{"formula": "zircon-type ZrSiO₄", "case": "vacant silicon site, net spin 1 μB at charge -3 and 0 μB at charge -4", "xc": "HISS", "remark": "one charge is never the lowest (negative U); such values missed their lab check", "emission width at 0 K (electron capture at charge -3) [eV]": 0.66, "emission width at 0 K (hole capture at charge -4) [eV]": 0.64}
{"formula": "Si3Ge (P-4m2) with P on 0.521% of the Si sites (1.9×10²⁰ cm⁻³)", "case": "ordered alloy, periodic array of neutral dopants, site beside 4 Si, at the undoped r2SCAN lattice, site symmetry -42m, no spin-orbit coupling", "xc": "LAK on r2SCAN geometries", "remark": "not checked against measurements; another form is close in energy, and other methods may prefer it", "energy of the conduction valley at 0.33 of the way from Γ to Z relative to the band edge (undoped host) [eV]": 0.156, "change on doping in the energy of the conduction valley at 0.33 of the way from Γ to Z relative to the band edge [eV]": -0.009}
{"formula": "WF₆/IrO₂(110) adsorption system with a bare substrate", "case": "coverage 0.83 per nm², intact", "xc": "r2SCAN+rVV10", "remark": "partly dissociated, with a bond stretched by over 18%; the thin slab distorts", "net Bader charge on the adsorbate [e]": -0.20, "work function change on adsorption [eV]": 0.79}
{"formula": "C dangling bond with three Si back bonds near the interface of SiO₂ on 4H-SiC{0001} polar faces", "case": "0.8 Å into the 4H-SiC from interface 2, the C face, (000-1), of 4H-SiC against SiO2, total charge 0, reaction: C-H + HCl → C-Cl + H2", "xc": "HISS", "remark": "one path at one site in one model; the reactants have a lower arrangement; not checked against measurements", "forward barrier [eV]": 6.39}
{"formula": "bare β-Ga2O3(010)", "case": "band of the skeletal bend at Si bonded to three C and O (mixed with the antisymmetric Ga-O stretch of O bonded to two Ga and Si; skeletal bend at N bonded to two C and two Ga; one mode per cell) at the reacting site after the step SiMe3(NMe2) → SiMe3* + NMe2*, 1.4 nm² cell", "xc": "rev-vdW-DF2", "remark": "not checked against measurements; the product may have lower forms", "infrared intensity (per cell, field normal to the surface) [km/mol]": 0.2}
{"formula": "Si-doped wurtzite AlN with Si on 6.25% of cation sites and charge-compensating vacancies on 2.08% of cation sites", "case": "(0001) film at -1% biaxial strain, one quasi-random Al44Si3N48 cell, uniform polarization reversal through the layered hexagonal structure", "xc": "r2SCAN+rVV10", "mean travel of the anions relative to the cations [Å]": 1.213, "effective charge of an anion over its travel [e]": -2.95}
{"formula": "restructured bare (0001) surface of β-Si₃N₄ following adsorption of 12.0 hydrogen atoms per square nanometer", "case": "reaction 1/2 H2(g) → H(surface), 1.50 nm² cell", "xc": "r2SCAN+rVV10", "remark": "not checked against measurements; a rebuilt layer, which a real surface needn't reach; its edge-sharing tetrahedra may be unusually reactive", "mean reaction energy (from zero up to this coverage) [eV]": -1.30, "mean reaction energy (from 9.3 per nm² up to this coverage) [eV]": -1.32}
{"formula": "Si(100)-(2×1), with one H on each dimer atom", "case": "etch step (*Si)2(*SiH)SiH + H2O2(g) → (*Si)2SiH(OH) + *SiH(OH) (H2O2 breaking the Si-Si dimer bond; biaxially strained by -2%), 1.14 nm² cell", "xc": "r2SCAN+rVV10", "zero-point correction to the adsorption energy before reaction [eV]": 0.03, "zero-point correction to the reaction energy (from the separated reactants to the product) [eV]": 0.08}
{"formula": "bare rhodium (111) substrate", "case": "band of the antisymmetric C-H stretch of CH3 bonded to O (2 modes per cell) at the reacting site before the step OMe* → O* + CH3* (earlier: OMe is adsorbed alone), 1.0 nm² cell", "xc": "r2SCAN+rVV10", "remark": "such values missed their lab check in r2SCAN+rVV10", "harmonic wavenumber (intensity-weighted mean) [cm-1]": 3092, "anharmonic wavenumber (Morse estimate) [cm-1]": 2960, "harmonic wavenumber with D in place of H [cm-1]": 2295}
{"formula": "α-quartz SiO2", "sg": "P3221", "case": "Ge on Si's site next to interstitial Li, charge +1, atom: Li with 4 O at 1.93 to 1.98 Å and 2 Si at 2.56 to 2.59 Å, part of the defect", "xc": "HSE06 ΔSCF on r2SCAN geometries", "remark": "such values missed their lab check, which had only other elements", "core-level Li 1s binding-energy shift (relative to interstitial Li at charge +1) [eV]": -0.13}
{"formula": "oxygen interstitial near the interface between monoclinic HfO₂(001) and amorphous SiO₂", "case": "5.4 Å into the amorphous SiO2 from interface 2, bonded to 2 Si at charge 0, bonded to 2 Si at charge -2", "xc": "HSE06", "remark": "one site in one model; a metastable level; the defect moves or rebonds away from this site; not converged with the cell's size; this method missed its lab check", "transition level above valence band of monoclinic HfO2 (-1/-2) [eV]": 1.69, "transition level below conduction band of monoclinic HfO2 (-1/-2) [eV]": 3.99, "transition level above valence band of amorphous SiO2 (-1/-2) [eV]": 2.25, "transition level below conduction band of amorphous SiO2 (-1/-2) [eV]": 5.23}
{"formula": "bixbyite In₂O₃", "case": "complex of a substitutional titanium impurity at the indium site and a substitutional magnesium impurity at the indium site, charge 0, on the In site with 6 O at 2.18 Å and the In site with 6 O at 2.13 to 2.23 Å", "xc": "r2SCAN", "Bader charge of O (one atom 1.3 Å from the defect's centre) [e]": -1.32, "Bader charge of O (one atom 1.4 Å from the defect's centre) [e]": -1.26, "Bader charge of O (one atom 2.5 Å from the defect's centre) [e]": -1.33, "Bader charge of O (one atom 2.7 Å from the defect's centre) [e]": -1.26, "Bader charge of O (mean over 2 atoms 2.8 Å from the defect's centre) [e]": -1.31, "Bader charge of In (one atom 2.8 Å from the defect's centre) [e]": 1.93}
{"formula": "amorphous Ga-Zn oxide (Ga:Zn = 1:2)", "case": "O atom (neighbours Ga at 1.83 Å (which has 4 O), Zn at 1.88 Å (4 O), Zn at 1.92 Å (4 O); 3.75 Å from the defect) at an O vacancy (charge +2; the missing O was bonded to 1 Ga and 2 Zn; nearest metals Zn at 2.4 Å, Ga at 2.4 Å, Zn at 3.0 Å, Zn at 3.2 Å and Zn at 3.5 Å), 1 eV broadening, energy scale calibrated to ZnO's measured peak", "xc": "r2SCAN with a full core hole", "remark": "such values missed their lab check; a learned potential made the glass", "onset of the O K-edge absorption (where the cross-section reaches 0.25 Mb) [eV]": 532.08, "centroid of the O K-edge absorption (over 528 to 548 eV) [eV]": 538.74, "peak energy of the O K-edge absorption (1st of 3 peaks) [eV]": 536.6, "peak energy of the O K-edge absorption (2nd of 3 peaks) [eV]": 539.1, "peak energy of the O K-edge absorption (3rd of 3 peaks) [eV]": 544.8}
{"formula": "the reaction CH2N* → HCN* + H* on Ru/Si-terminated CsCl-type RuSi(110) precovered with 14.4 Si per nm²", "case": "0.97 nm² cell", "xc": "r2SCAN+rVV10//rev-vdW-DF2", "remark": "the same calculation in rev-vdW-DF2 missed its lab check on clean surfaces' barriers; the surface itself rearranges", "reverse activation barrier from the separately adsorbed products [eV]": 1.19}
{"formula": "gold interstitial in amorphous HfSiO₄", "case": "charge +1, mean over cells' lowest sites", "xc": "r2SCAN", "remark": "this method missed its lab check; a learned potential made the glass", "distance from Au to its nearest atom [Å]": 2.01}
{"formula": "KTaO₃", "sg": "Pm3̄m, cubic", "case": "cubic perovskite structure, in shear on (001) along [110], other stresses relaxed", "xc": "r2SCAN", "remark": "past the first instability in r2SCAN", "true shear stress (at 7% shear strain) [GPa]": 7.56, "true shear stress (at 10.5% shear strain) [GPa]": 11.4, "true shear stress (at 14% shear strain) [GPa]": 15.3, "true shear stress (at 17.5% shear strain) [GPa]": 19.3, "true shear stress (at 21% shear strain) [GPa]": 23.4, "true shear stress (at 24.5% shear strain) [GPa]": 27.3}
{"formula": "the reaction AlCl3* → AlCl2* + Cl* on Al-terminated Al3Ti(110) precovered with 8.6 CH3 per nm²", "case": "1.4 nm² cell", "xc": "optB88-vdW//rev-vdW-DF2", "remark": "the same calculation in rev-vdW-DF2 missed its lab check on clean surfaces' barriers; the layer has a lower arrangement that the search missed; the barrier may be far too high, as the path may not begin at the reactant's lowest pose; the surface itself rearranges; counts from the reactant's rearranged layer; the top may be too high, as its layer is in a higher form than the reactant's; the layer is metastable; only an estimate, as no saddle converged", "energy of the transition state relative to the gas-phase reactant [eV]": 1.52}
{"formula": "NbC", "sg": "Fm-3m", "case": "interstitial Cd", "xc": "optB86b-vdW on r2SCAN geometries", "remark": "not checked against measurements; it pushes an atom of C off its site", "solution energy (against bulk Cd) [eV]": 9.93}
{"formula": "reaction TiI4(g) + Si3H8(g) → TiSi2(s) + SiI4(g) + 4 H2(g)", "xc": "RPBE//rev-vdW-DF2", "remark": "this method missed its lab check, putting depositions too far uphill", "electronic reaction energy [eV]": 0.28, "reaction free energy with each gas at 1 bar (200 °C) [eV]": -1.10, "reaction free energy with each gas at 1 bar (300 °C) [eV]": -1.36, "reaction free energy with each gas at 1 bar (400 °C) [eV]": -1.62}
{"formula": "the gas-phase protolysis TiCl3F + HCl → TiCl4 + HF", "xc": "ωB97M-V//ωB97X-D3(BJ)", "remark": "this method missed its lab check on activation energies", "activation enthalpy at 298 K (from separated reactants, singlet path) [kJ/mol]": 60.3}
{"formula": "decomposition of MoBr₄* to MoBr₃* + Br* over silicon-terminated Mo₃Si(110) with preadsorbed iodine (5.9 atoms/nm²)", "case": "1.35 nm² cell", "xc": "r2SCAN+rVV10//rev-vdW-DF2", "remark": "the same calculation in rev-vdW-DF2 missed its lab check on clean surfaces' barriers; the clean surface was searched harder than the layer; it binds differently on the clean surface", "energy of the transition state less that on the clean surface, both relative to the gas [eV]": 3.30}
{"formula": "rutile SnO₂", "case": "complex of a substitutional nitrogen impurity at the oxygen site and a substitutional fluorine impurity at the oxygen site, charge 0, C2v symmetry", "xc": "PBEsol at r2SCAN's lattice", "mean distance from N to 3 Sn neighbours (for the defect's N) [Å]": 2.004, "bond length F-Sn (the shortest at the defect) [Å]": 2.122}
{"formula": "monoclinic (P21/c) HfO2 with Sc on 6.25% of the cation sites and P on 6.25% of the cation sites", "case": "stress-free, one quasi-random Hf28Sc2P2O64 cell", "xc": "r2SCAN+rVV10", "mean static permittivity (at fixed strain)": 16.8, "lowest principal static permittivity (at fixed strain)": 14.2, "middle principal static permittivity (at fixed strain)": 16.4, "highest principal static permittivity (at fixed strain)": 20.0}
{"formula": "elementary step IrCl(CO)₃* → IrCl(CO)₂* + CO* on IrAl(110) (Al/Ir termination) precovered with 3.9 C₂H₅ per nm²", "case": "1.02 nm² cell", "xc": "harmonic transition-state theory on r2SCAN+rVV10//rev-vdW-DF2", "remark": "the same calculation in rev-vdW-DF2 missed its lab check on clean surfaces' barriers; may be too fast, as any rise to the separated fragments isn't counted", "log10 of the forward rate constant in s⁻¹ (200 °C)": 8.5, "log10 of the forward rate constant in s⁻¹ (300 °C)": 9.2, "log10 of the forward rate constant in s⁻¹ (400 °C)": 9.8}